[r2SCAN] K2Be(SeO4)2·2H2O (space group P21/c, #14): CBM effective mass = 0.70 m₀
[r2SCAN] Am-Ir-In compound AmIrIn (space group P-62m, #189): mean atomic volume = 22 Å3/atom
[r²SCAN+U+rVV10] Cl2CoF2Tl2 (space group C2/m, #12): largest local spin moment inside an integration sphere = 2.55 μ_B
[r²SCAN shifted to the HSE06 gap] Ce2(CN2)NBr (space group Cmmm): calculated absorption onset energy minus bandgap = 0.04 eV, E_onset (direct absorption, α = 10/μm) = 2.21 eV, α_dir(589 nm) = 6.0 per μm, ideal solar conversion efficiency of a 0.5 micron thick PV cell without phonon-assisted absorption = 22.5 %